## MgNi4As2 (space group P4_2/mnm, #136), (111) surface, spin polarisation off
r2SCAN results
γ_surf: 1.22 J/m^2

## Mg2CuZn3 (space group R-3m, #166), (0001) surface
r2SCAN results
γ_surf: 1.27 J/m^2

## Na6WN4 (space group P6_3mc, #186), (21-30) surface
r2SCAN results
γ_surf: 0.58 J/m^2

## SiTe2 (silicon ditelluride) (space group R3, #146), (11-20) surface
r2SCAN+rVV10 results
γ_surf: 0.36 J/m^2

## Bi5Ti2Ta15Nb2O54 (space group P1, #1), (101) surface
r2SCAN results
γ_surf: 1.01 J/m^2

## BeAl2C2 (space group P-4m2, #115), (111) surface
r2SCAN results
γ_surf: 2.00 J/m^2

## RbAgIn2Zr2F16 (space group P-1, #2), (1-20) surface
r2SCAN results
γ_surf: 0.41 J/m^2

## Sc3V7C8 (space group I4/m, #87), (110) surface
PBEsol results
γ_surf: 2.29 J/m^2

## Ti2Co (space group I4/mmm, #139), (110) surface
r2SCAN results
γ_surf: 2.15 J/m^2

## Ga4SbAs3 (space group P3m1, #156), (11-20) surface
r2SCAN+rVV10 results
γ_surf: 0.65 J/m^2

## GdCd7Zn8AsTe7Se8 (space group R3m, #160), (11-23) surface
r2SCAN+rVV10 results
γ_surf: 0.64 J/m^2

## RhOsSbTeS2 (space group P2_1, #4), (102) surface
r2SCAN+rVV10 results
γ_surf: 1.45 J/m^2

## Mg3Ni5Pt (space group R-3m, #166), (01-18) surface
r2SCAN results
γ_surf: 1.73 J/m^2

## Hg3Cd8MoTe8Se4 (space group Cm, #8), (001) surface
r2SCAN+rVV10 results
remark: perhaps lowered by a distortion
γ_surf: 0.38 J/m^2

## Sb2SeS2 (space group C2/m), (401) surface
r2SCAN+rVV10 results
γ_surf: 0.20 J/m^2

## Al2Hf2O7 (space group Fd-3m, #227), (110) surface
r2SCAN results
remark: perhaps lowered by a distortion
γ_surf: 1.24 J/m^2